Computed values

r2SCAN run on niobium nickel nitride Nb3NiN (Cmcm, orthorhombic) finished: states at the Fermi level = 1.06 per eV per atom